BaMg6Zn4 (space group P-6m2, hexagonal), copper incorporated on the zinc sublattice (8-fold site), 1 in 12; PET-MAD-S 1.6 (machine-learned potential); energy of substitution 0.3 eV
Mg3Ta6O11 (space group P-3m1, trigonal), bromine incorporated on the oxygen sublattice (next to 4 Ta), 1 in 22; r²SCAN+rVV10; energy of substitution 7.7 eV